First-principles data

| Formula | Space group | Case | Method | Remark | Result |
|---|---|---|---|---|---|
| Cd2Zn2S3Te | R3m | - | GGA-PBEsol | - | bulk modulus K 59 GPa |
| Ru2Co3Ag | P4/mmm | - | r2SCAN meta-GGA | - | D_calc 10.31 g/cm³; mean NN distance 2.588 Å; lattice constant a 2.638 Å; c-axis lattice parameter 11.26 Å; average distance from the Co site to its 12 nearest neighbors 2.645 Å |
| InAl2B2N5 | Imm2 | - | r2SCAN meta-GGA | doubtful | hole effective mass (harmonic mean over directions) 0.770 m_e |
| MgYCu3Ag | R3m | - | r2SCAN-L | - | heat of formation -0.18 eV atom⁻¹ |
| LiRhS₂ | R3̄m, no. 166 | - | GGA-PBEsol | doubtful: two programs disagree under PBEsol | lowest zone-centre optic mode frequency (negative when imaginary) 148.0 cm-1 |
| ScZr₃Sn₂ | P4̄m2, no. 115 | - | r2SCAN meta-GGA | - | lattice constant a 4.185 Å; c-axis lattice parameter 7.907 Å; D_calc 6.667 g/cm³; mean NN distance 2.958 Å |
| Rh3PtB4 | C222 | - | r2SCAN meta-GGA | - | heat of formation -0.01 eV atom⁻¹ |
| BiInTe₂ | R3̄m, no. 166 | - | GGA-PBEsol | without LO-TO splitting | maximum zone-center phonon frequency (no LO-TO splitting) 104 cm-1 |
| YClIBr | C2, no. 5 | - | mBEEF | doubtful: it includes the strain energy of another functional's geometry | mixing energy relative to YClBr₂ and YClI₂ in the C2/m structure 1.676 meV per atom |
| MgGeP₂O₈ | C2/m, no. 12 | +1% uniaxial strain parallel to [001] | r2SCAN-L | - | strain energy 0.219 meV per atom; σ (uniaxial, tension positive) 1.159 GPa |
| Mn₂P | P4/nmm, no. 129 | in the Mn₂As lattice | TASK | - | magnetic moment per atom 2.79 μB per atom |
| Sc₆Al₂O | Fm3̄m, no. 225 | - | MACE-MPA-0 (machine-learned potential) | - | bulk modulus K 71 GPa |
| ZrNbMo2Ge2 | P4mm | - | r2SCAN meta-GGA | - | electronic density of states near the Fermi level (within about 0.2 eV) 0.624 states/eV per atom; direction-averaged ω_p 4.491 eV; bare in-plane plasma frequency ω_p,ab 5.041 eV; intraband plasma energy for polarisation parallel to the c axis 3.111 eV; ρ × λ (directional average) 11.82 10⁻¹⁶ Ω m²; ab-plane ρ × λ 9.891 10⁻¹⁶ Ω m² |
| HfPt₂S₅Se | P3m1, no. 156 | - | DFT-LDA | - | hole effective mass (harmonic mean over directions) 0.278 m_e |
| NaBe4P3 | R-3m | - | MS1 | - | electron effective mass m* 0.36 m_e |
| ZrPd | P4/nmm | - | PET-OMat-S (machine-learned potential) | - | shear modulus (VRH average) 40.54 GPa; aggregate Young's modulus Y (VRH) 108.4 GPa; elastic stiffness coefficient c11 141.6 GPa; elastic stiffness coefficient c12 92.72 GPa; elastic stiffness coefficient c13 89.50 GPa; elastic stiffness coefficient c33 177.1 GPa |
| ZrTi₂CdIn₂ | I4/mmm, no. 139 | - | r2SCAN meta-GGA | - | electronic density of states near the Fermi level (within about 0.4 eV) 0.824 states/eV per atom |
| ordered Mg₀.₂₅Cd₀.₇₅Te | Pmm2, no. 25 | shear strain of +3.6% between the [001] and [010] directions | PET-OMat-S (machine-learned potential) | - | lowest zone-centre optic mode frequency (negative when imaginary) 33.20 cm-1 |
| Sn₇S₂Se₂Te₃ | C2/m, no. 12 | in the Pb₇S₂Se₂Te₃ lattice | HSE06 hybrid DFT | - | computed minimum vertical band gap 0.239 eV |
| LaAsO₃ | R3m, no. 160 | - | GGA-PBEsol | - | static refractive index n(0) averaged over directions 1.860; birefringence (n_e − n_o) -0.086 |
| Be4Zn4S5Se3 | R3m | - | GGA-PBEsol | - | static refractive index n(0) averaged over directions 2.462; birefringence (n_e − n_o) 0.033 |
| PtCoO₂ delafossite | - | - | PET-OMat-S (machine-learned potential) | - | volume 10.5 Å³ per atom |
| InAl4As2Sb3 | Cm | - | DFT-LDA | doubtful: it includes the strain energy of another functional's geometry | heat of formation -0.23 eV atom⁻¹ |
| Zr4Si2CN | P-3m1 | - | DFT-LDA | doubtful: it includes the strain energy of another functional's geometry | heat of formation -1.20 eV atom⁻¹ |
| V₄PtZn | P4/mmm, no. 123 | - | rSCAN | doubtful: it includes the strain energy of another functional's geometry | heat of formation -0.18 eV atom⁻¹ |
| BaSrMgB₂S₆ | Cm, no. 8 | (100) in-plane biaxial strain of +1% | r2SCAN meta-GGA | - | longest B bond length in the first coordination shell 1.834 Å; strain along the (100) plane normal -0.647 % |
| SrMg₆Y | P4/mmm, no. 123 | in the CaMg₆Y lattice | HSE06 hybrid DFT | - | computed VBM–CBM gap 0.00 eV |
| NaAlHf₂O₆ | R3, no. 146 | - | MACE-MPA-0+D3(BJ) (machine-learned potential) | - | heat of formation -3.32 eV atom⁻¹ |
| Al₃InPAsSb₂ | Amm2, no. 38 | - | r2SCAN meta-GGA | - | hole effective mass (harmonic mean over directions) 0.213 m_e |
| ZrNi₂P₂ | P3̄m1, no. 164 | - | PET-OMat-S (machine-learned potential) | - | heat of formation -0.93 eV atom⁻¹ |
| Ta₂WSiC₄ | P3m1, no. 156 | - | HSEsol | - | electronic density of states near the Fermi level (within about 0.2 eV) 0.346 states/eV per atom |
| Zr3SSe5 | P3m1 | at 2 GPa | r2SCAN+D3(BJ) | without LO-TO splitting | maximum zone-center phonon frequency (no LO-TO splitting) 324 cm-1 |